Calculated properties

| formula | system | functional | binding energy for C<sub>O</sub><sup>3+</sup> + Ta<sub>Hf</sub><sup>+</sup> ⇌ (C<sub>O</sub>–Ta<sub>Hf</sub>)<sup>4+</sup> (isolated defects minus complex) [eV] | binding energy for C<sub>O</sub><sup>2+</sup> + Ta<sub>Hf</sub><sup>+</sup> ⇌ (C<sub>O</sub>–Ta<sub>Hf</sub>)<sup>3+</sup> (isolated defects minus complex) [eV] | binding energy for C<sub>O</sub><sup>+</sup> + Ta<sub>Hf</sub><sup>+</sup> ⇌ (C<sub>O</sub>–Ta<sub>Hf</sub>)<sup>2+</sup> (isolated defects minus complex) [eV] | binding energy for C<sub>O</sub><sup>2-</sup> + Ta<sub>Hf</sub><sup>+</sup> ⇌ (C<sub>O</sub>–Ta<sub>Hf</sub>)<sup>-</sup> (isolated defects minus complex) [eV] | binding energy for C<sub>O</sub><sup>2-</sup> + Ta<sub>Hf</sub><sup>0</sup> ⇌ (C<sub>O</sub>–Ta<sub>Hf</sub>)<sup>2-</sup> (isolated defects minus complex) [eV] |
|---|---|---|---|---|---|---|---|
| monoclinic hafnium(IV) oxide | Ta<sub>Hf</sub>-C<sub>O</sub> complex | r²SCAN | -0.39 | -0.03 | 0.36 | 1.31 | 0.45 |